tetragonal (P42/nmc) phase of HfO<sub>2</sub> doped with Ca on 3.12% of cation sites, with 1.56% of the O sites vacant for charge compensation, -3% biaxial strain relative to the polar phase's (001) plane, lowest-energy orientation for this phase, one Hf<sub>31</sub>CaO<sub>63</sub> SQS cell by r2SCAN+rVV10 => mean Born effective charge of Ca 2.55 e, mean Born effective charge of Hf 5.25 e, mean Born effective charge of O -2.62 e